Ba3Hg10In (space group #71), r2SCAN-optimized geometry with lattice parameters a < b < c by LAK -> Sharvin conductance per unit area through the (001) plane 0.253 ×10¹⁵ S/m², Sharvin conductance per unit area through the (100) plane 0.288 ×10¹⁵ S/m², Sharvin conductance per unit area through the (010) plane 0.215 ×10¹⁵ S/m², Sharvin conductance per unit area through the (110) plane 0.277 ×10¹⁵ S/m², Sharvin conductance per unit area through the (101) plane 0.290 ×10¹⁵ S/m², Sharvin conductance per unit area through the (011) plane 0.229 ×10¹⁵ S/m²
YRh5 (space group #191) by r²SCAN+SOC (remark: not checked against measurements; the lattice has imaginary phonons at 295 K in one or more functionals) -> Sharvin conductance per unit area through the (0001) plane 1.03 ×10¹⁵ S/m², Sharvin conductance per unit area through the (10-10) plane 0.799 ×10¹⁵ S/m², Sharvin conductance per unit area through the (11-20) plane 0.831 ×10¹⁵ S/m², Sharvin conductance per unit area through the (10-11) plane 1.01 ×10¹⁵ S/m², orientation-averaged ballistic conductance per unit area 0.942 ×10¹⁵ S/m²
CrB-type NiB by RPBE (remark: not checked against measurements) -> Sharvin conductance per unit area through the (001) plane 0.808 ×10¹⁵ S/m², Sharvin conductance per unit area through the (100) plane 0.562 ×10¹⁵ S/m², Sharvin conductance per unit area through the (010) plane 0.678 ×10¹⁵ S/m², Sharvin conductance per unit area through the (110) plane 0.581 ×10¹⁵ S/m², Sharvin conductance per unit area through the (101) plane 0.651 ×10¹⁵ S/m², Sharvin conductance per unit area through the (011) plane 0.760 ×10¹⁵ S/m²
NiPdTe (space group Pnma), r2SCAN structure, axes b < c < a by r2SCAN -> Sharvin conductance per unit area through the (111) plane 0.499 ×10¹⁵ S/m²
BaBi3 (space group #221), crystal structure from r2SCAN by HSE06 (remark: without dispersion, so weakly bound layers or chains may lie too far apart; the lattice has imaginary phonons at 295 K in one or more functionals) -> Sharvin conductance per unit area through the (001) plane 0.549 ×10¹⁵ S/m², Sharvin conductance per unit area through the (110) plane 0.543 ×10¹⁵ S/m², Sharvin conductance per unit area through the (111) plane 0.556 ×10¹⁵ S/m²
NaAuSn (space group #62), r²SCAN meta-GGA geometry, axes labelled c, a, b from longest to shortest by HSE06 -> Sharvin conductance per unit area through the (001) plane 0.302 ×10¹⁵ S/m², Sharvin conductance per unit area through the (100) plane 0.224 ×10¹⁵ S/m², Sharvin conductance per unit area through the (010) plane 0.344 ×10¹⁵ S/m², Sharvin conductance per unit area through the (110) plane 0.313 ×10¹⁵ S/m², Sharvin conductance per unit area through the (101) plane 0.279 ×10¹⁵ S/m², Sharvin conductance per unit area through the (011) plane 0.339 ×10¹⁵ S/m²
LuNi4B (space group #191) by PBEsol (remark: not checked against measurements) -> Sharvin conductance per unit area through the (0001) plane 0.666 ×10¹⁵ S/m², Sharvin conductance per unit area through the (10-10) plane 0.373 ×10¹⁵ S/m², Sharvin conductance per unit area through the (11-20) plane 0.375 ×10¹⁵ S/m², Sharvin conductance per unit area through the (10-11) plane 0.515 ×10¹⁵ S/m², orientation-averaged ballistic conductance per unit area 0.511 ×10¹⁵ S/m²
Hf2GaSb3 (space group #115), crystal structure from r2SCAN by r²SCAN+SOC -> Sharvin conductance per unit area through the (001) plane 0.177 ×10¹⁵ S/m², Sharvin conductance per unit area through the (100) plane 0.449 ×10¹⁵ S/m², Sharvin conductance per unit area through the (110) plane 0.397 ×10¹⁵ S/m², Sharvin conductance per unit area through the (101) plane 0.415 ×10¹⁵ S/m², Sharvin conductance per unit area through the (111) plane 0.385 ×10¹⁵ S/m²
LaPtAl (space group #62), r²SCAN meta-GGA geometry, axes labelled c, a, b from longest to shortest by HSE06 -> Sharvin conductance per unit area through the (001) plane 0.189 ×10¹⁵ S/m², Sharvin conductance per unit area through the (100) plane 0.232 ×10¹⁵ S/m², Sharvin conductance per unit area through the (010) plane 0.240 ×10¹⁵ S/m², Sharvin conductance per unit area through the (110) plane 0.257 ×10¹⁵ S/m², Sharvin conductance per unit area through the (101) plane 0.221 ×10¹⁵ S/m², Sharvin conductance per unit area through the (011) plane 0.232 ×10¹⁵ S/m²
LiIr (space group #187) by HSE06 (remark: not checked against measurements) -> Sharvin conductance per unit area through the (0001) plane 0.0629 ×10¹⁵ S/m², Sharvin conductance per unit area through the (10-10) plane 1.13 ×10¹⁵ S/m², Sharvin conductance per unit area through the (11-20) plane 1.20 ×10¹⁵ S/m², Sharvin conductance per unit area through the (10-11) plane 1.01 ×10¹⁵ S/m², orientation-averaged ballistic conductance per unit area 0.922 ×10¹⁵ S/m²
Y3Ge5 (space group #43), crystal structure from r2SCAN, cell edges a, c, b in order of increasing length by PBEsol -> Sharvin conductance per unit area through the (001) plane 0.159 ×10¹⁵ S/m², Sharvin conductance per unit area through the (100) plane 0.249 ×10¹⁵ S/m², Sharvin conductance per unit area through the (010) plane 0.343 ×10¹⁵ S/m², Sharvin conductance per unit area through the (110) plane 0.264 ×10¹⁵ S/m², Sharvin conductance per unit area through the (101) plane 0.247 ×10¹⁵ S/m², Sharvin conductance per unit area through the (011) plane 0.260 ×10¹⁵ S/m²
Ti6Si2B (space group #189), crystal structure from r2SCAN by HSE06 -> Sharvin conductance per unit area through the (0001) plane 0.715 ×10¹⁵ S/m², Sharvin conductance per unit area through the (10-10) plane 0.230 ×10¹⁵ S/m², Sharvin conductance per unit area through the (11-20) plane 0.239 ×10¹⁵ S/m², Sharvin conductance per unit area through the (10-11) plane 0.627 ×10¹⁵ S/m²